Computed values

Crystal & Symmetry & System & Theory & Result \\
\hline
ZnHgCd2SeTe3 & Pmm2, No. 25 & - & B1WC & calculated bandgap energy 1.11 eV \\
MgCd3S2Te2 & Pmm2, No. 25 & -0.8% biaxial strain in the (100) plane & BLYP+D3 & orientationally averaged effective hole mass (harmonic average) 0.282 m0; strain-induced change in total energy 0.745 meV atom⁻¹; mean in-plane stress σ_∥ (positive = tensile) -0.498 GPa \\